Simulation summary

beta-gallium oxide, N-on-O substitution adjacent to Li at an interstitial site, charge +1, spin 1/2, on the O site with 3 Ga at a mean 1.87 Å, about C1 symmetry, nucleus: Li with 4 O at 1.74 to 2.22 Å and 2 Ga at 2.30 to 2.36 Å, part of the defect, 4.63 Å from the atom with the most spin / DFT-HSE06 / ⁷Li principal hyperfine coupling constant of smallest magnitude: -0.08 MHz / ⁷Li A-tensor eigenvalue with the second-largest absolute value: -0.12 MHz / largest-magnitude principal value of the ⁷Li hyperfine tensor: 0.87 MHz
MgO (space group Fm-3m), Li on Mg's site next to N on O's site, charge +3, spin 1/2, about Cs symmetry, nucleus: Li with 3 O at 1.84 to 1.85 Å, 1 N at 1.86 Å and 3 Mg at 2.45 Å, part of the defect, 1.86 Å from the atom with the most spin / DFT-HSE06 / ⁷Li principal hyperfine coupling constant of smallest magnitude: 21.8 MHz / ⁷Li A-tensor eigenvalue with the second-largest absolute value: 22.0 MHz / largest-magnitude principal value of the ⁷Li hyperfine tensor: 37.2 MHz
wurtzite GaN (space group P63mc), Fe on Ga's site next to interstitial Li, charge +1, spin 5/2, about Cs symmetry, nucleus: Li with 3 N at 1.93 to 1.94 Å and 6 Ga at 2.31 to 2.40 Å, part of the defect, 3.92 Å from the atom with the most spin / DFT-HSE06 / ⁷Li principal hyperfine coupling constant of smallest magnitude: 0.86 MHz / ⁷Li A-tensor eigenvalue with the second-largest absolute value: 0.90 MHz / largest-magnitude principal value of the ⁷Li hyperfine tensor: 2.77 MHz